Calculated properties

| Compound | Space group | Case | Method | Remark | Result |
|---|---|---|---|---|---|
| SnGaAuZr | Pmmm, No. 47 | neutral gallium-on-gold antisite defect (Ga_{Au}), 32-atom simulation cell, with respect to the elemental phases | optB86b-vdW | doubtful: it includes the strain energy of another functional's geometry | E_form 0.34 eV |
| AlB2P3 | Pmm2, No. 25 | neutral phosphorus vacancy (V_{P}) (next to 4 B), periodic cell with 48 atoms | HSE06 | - | calculated largest energy gap near the Fermi level 0.519 eV; calculated HOMO-LUMO gap 0.000 eV |
| La2PbI2 | P-3m1 | sheet, 3 layers | rVV10 | doubtful: the gap is so narrow that the bands may be inverted | CBM effective mass 0.23 m_0 |
| RhLa2Se | R-3m, No. 166 | - | r2SCAN+SOC | doubtful: it includes the strain energy of another functional's geometry | E_f -1.47 eV/atom |
| KICl2 | P63/mmc, No. 194 | (11-20) slab, film thickness 12.5 Å | PBEsol | - | electron affinity 3.77 eV |
| Te2Se | P63mc, No. 186 | two-dimensional crystal, 2-layer-thick film | LDA | - | directionally averaged hole effective mass (harmonic mean) 1.976 m_0 |
| GaRh6Hf | P4/mmm, No. 123 | - | r2SCAN | - | density of electronic states g(E) within roughly 0.4 eV on either side of the Fermi level 0.805 states/eV per atom |
| TlNbOBr4 | C2 | sheet, 2 layers | r2SCAN+rVV10 | - | calculated Eg^dir 1.694 eV |
| SnAuPd2 | P4/mmm, No. 123 | neutral palladium-on-gold antisite defect (Pd_{Au}), periodic cell with 32 atoms | optPBE-vdW | - | density of electronic states g(E) within roughly 0.4 eV on either side of the Fermi level 0.501 states/eV per atom |
| AuPdTi4 | P4/mmm, No. 123 | - | PBEsol | - | mean atomic volume 16.1 Å^3/atom |
| AlGa4N2P3 | R3m, No. 160 | (11-20) slab, film thickness 7.2 Å | HSE12s | doubtful: this k-mesh is coarse for a metal | electron affinity 3.92 eV |
| Mo6WNb3 | P21/m, No. 11 | - | PET-OMAD-S (machine-learned potential) | without LO-TO splitting | ω_max(Γ) 253 cm-1 |
| HCuOF | P21/c | neutral F vacancy, 32-atom cell, from the pure elements | LDA | doubtful: it includes the strain energy of another functional's geometry | E_form 3.38 eV |
| Re3MnCa2O16 | Cm, No. 8 | - | PET-OMAD-S+D3(BJ) (machine-learned potential) | - | Hill shear modulus 14.71 GPa; Hill Young's modulus EH 36.43 GPa; Γ-point frequency of the computational cell's topmost phonon branch 1020 cm-1; ΔE_mix vs. P-3m1 CaMn2O8 and P-3m1 CaRe2O8 1.524 meV/atom; Voigt-Reuss-Hill Poisson ratio ν_VRH 0.238; aggregate compressional wave velocity VP 2.990 km/s |
| Zn4Ag3Pt | P4/mmm, No. 123 | - | optPBE-vdW | - | density of electronic states g(E) within roughly 0.2 eV on either side of the Fermi level 0.288 states/eV per atom |
| RuAl3 | P42/mnm | In substituting for Al (9-fold site), 1 in 24 | r2SCAN | - | energy of substitution 0.73 eV |
| Hf2Sc7 | P-31m, No. 162 | neutral scandium vacancy (V_{Sc}) (next to 6 Hf and 6 Sc), periodic cell with 27 atoms | r2SCAN | - | density of electronic states g(E) within roughly 0.4 eV on either side of the Fermi level 1.533 states/eV per atom |
| Zn4Cd2Mg2Te3Se5 | Pm, No. 6 | - | HSE06 | - | ΔE_mix vs. R3m MgCdZn2Te4 and R3m MgCdZn2Se4 33.29 meV/atom |
| Mg2YSnN | P4/mmm | - | HSEsol | - | density of electronic states g(E) within roughly 0.4 eV on either side of the Fermi level 0.054 states/eV per atom |
| Cs2ZnS2 | Ibam | Ba substituting for Cs, 1 in 12 | SOGGA | doubtful: the moment doesn't fit the electron count, so bands are partly filled on this k-mesh | calculated largest energy gap near the Fermi level 2.376 eV; calculated HOMO-LUMO gap 0.000 eV |
| SnSSe | P63mc, No. 186 | two-dimensional crystal, 2-layer-thick film | LAK | doubtful | ionisation energy 6.81 eV |
| PdAl | P213 | Ge substituting for Al, 1 in 16 | r2SCAN+SOC | doubtful | energy of substitution 0.97 eV |
| TaNb2Ge6 | C222 | - | r2SCAN | - | lattice parameter a 4.975 Å; lattice parameter b 8.620 Å; c-axis lattice parameter 6.764 Å; density ρ 9.188 g/cm^3; mean NN distance 2.664 Å; separation of the closest pair of atoms 2.657 Å |
| UNiB4 | I4/mmm | P substituting for B (3-fold site), 1 in 32 | PBEsol | - | energy of substitution 0.47 eV |